{"formula": "monoclinic SrGeO3(10-1) covered by orthorhombic Y4C5(110)", "xc": "r2SCAN+rVV10", "shortest nearest-neighbor distance across the interface [Å]": 2.25, "interface dipole [eV]": 0.46}
{"formula": "tetragonal ZrO2(001) covered by tetragonal VNi3(001)", "xc": "r2SCAN+rVV10", "shortest nearest-neighbor distance across the interface [Å]": 1.83, "interface dipole [eV]": -0.18}
{"formula": "wurtz-kesterite Ag2ZnSiS4(010) covered by orthorhombic CoB(001)", "xc": "r2SCAN+rVV10", "shortest nearest-neighbor distance across the interface [Å]": 1.99, "interface dipole [eV]": -0.43}
{"formula": "orthorhombic ScAlN2(010) [wurtzite (10-10)] covered by rhombohedral PdCoO2(01-12)", "xc": "r2SCAN+rVV10", "shortest nearest-neighbor distance across the interface [Å]": 2.01, "interface dipole [eV]": 2.18}
{"formula": "Pm-3m NdCd(100) on P4/nmm SnO(001)", "xc": "r2SCAN+rVV10", "shortest nearest-neighbor distance across the interface [Å]": 3.52, "interface dipole [eV]": -1.12}
{"formula": "Pm-3m FeRh(100) on I4/mmm CaO2(001)", "xc": "r2SCAN+rVV10", "shortest nearest-neighbor distance across the interface [Å]": 1.84, "interface dipole [eV]": -1.64}
{"formula": "tetragonal KN3(101) covered by tetragonal VNi3(112)", "xc": "r2SCAN+rVV10", "shortest nearest-neighbor distance across the interface [Å]": 1.76, "interface dipole [eV]": 1.16}
{"formula": "cubic YN(100) covered by tetragonal ZrH2(101)", "xc": "r2SCAN+rVV10", "shortest nearest-neighbor distance across the interface [Å]": 2.23, "interface dipole [eV]": 1.14}
{"formula": "orthorhombic InGaN2(100) [wurtzite (11-20)] covered by cubic YH2(110)", "xc": "r2SCAN+rVV10", "shortest nearest-neighbor distance across the interface [Å]": 2.02, "interface dipole [eV]": -1.79}
{"formula": "α-Zn2SiO4(21-31) covered by pyrite-type PdAs2(111)", "xc": "r2SCAN+rVV10", "shortest nearest-neighbor distance across the interface [Å]": 1.85, "interface dipole [eV]": -0.57}
{"formula": "cubic ZnGa2O4(100) covered by orthorhombic FeP2(101)", "xc": "r2SCAN+rVV10", "shortest nearest-neighbor distance across the interface [Å]": 1.65, "interface dipole [eV]": -0.54}
{"formula": "trigonal Si3N4(10-10) covered by orthorhombic NbB(001)", "xc": "r2SCAN+rVV10", "shortest nearest-neighbor distance across the interface [Å]": 1.50, "interface dipole [eV]": -2.96}
{"formula": "monoclinic ZrO2(110) covered by orthorhombic FeAl3Si2(100)", "xc": "r2SCAN+rVV10", "shortest nearest-neighbor distance across the interface [Å]": 1.78, "interface dipole [eV]": 1.62}
{"formula": "tetragonal PbTiO3(100) covered by tetragonal ZrH2(101)", "xc": "r2SCAN+rVV10", "shortest nearest-neighbor distance across the interface [Å]": 1.98, "interface dipole [eV]": 0.30}
{"formula": "monoclinic HfSe3(101) covered by hexagonal Pt2Si3(10-10)", "xc": "r2SCAN+rVV10", "shortest nearest-neighbor distance across the interface [Å]": 2.28, "interface dipole [eV]": -0.60}
{"formula": "rhombohedral TlBiTe2(10-14) covered by α-Ta(100)", "xc": "r2SCAN+rVV10", "shortest nearest-neighbor distance across the interface [Å]": 2.82, "interface dipole [eV]": 0.06}
{"formula": "tetragonal AgAuF4(110) covered by orthorhombic HfSi(110)", "xc": "r2SCAN+rVV10", "shortest nearest-neighbor distance across the interface [Å]": 1.68, "interface dipole [eV]": -1.88}
{"formula": "monoclinic InGa3N4(010) [wurtzite (11-20)] covered by tetragonal FePt(100)", "xc": "r2SCAN+rVV10", "shortest nearest-neighbor distance across the interface [Å]": 2.05, "interface dipole [eV]": 0.24}
{"formula": "cubic ZrO2(111) covered by B2 PrMg(111)", "xc": "r2SCAN+rVV10", "shortest nearest-neighbor distance across the interface [Å]": 2.00, "interface dipole [eV]": 0.03}
{"formula": "P6/mmm TaB2(0001) on I41/amd TiO2(112)", "xc": "r2SCAN+rVV10", "shortest nearest-neighbor distance across the interface [Å]": 1.98, "interface dipole [eV]": -0.48}
{"formula": "hexagonal MoSe2(0001) covered by orthorhombic CaTi2O4(001)", "xc": "r2SCAN+rVV10", "shortest nearest-neighbor distance across the interface [Å]": 2.94, "interface dipole [eV]": -1.47}
{"formula": "InSe(0001) [P-6m2] covered by β-W(111)", "xc": "r2SCAN+rVV10", "shortest nearest-neighbor distance across the interface [Å]": 2.52, "interface dipole [eV]": -0.69}
{"formula": "tetragonal HfO2(100) covered by tetragonal V3B2(110)", "xc": "r2SCAN+rVV10", "shortest nearest-neighbor distance across the interface [Å]": 1.92, "interface dipole [eV]": 2.52}
{"formula": "cubic Y3Al5O12(110) covered by cubic RuAl(110)", "xc": "r2SCAN+rVV10", "shortest nearest-neighbor distance across the interface [Å]": 1.91}